First-principles data

rev-vdW-DF2 run on the reaction SiHF2* → SiHF* + F* on Si-terminated MnP-type RhSi(011) (axes b < a < c) (remark: this method missed its lab check) finished: activation barrier from the adsorbed reactant = 0.25 eV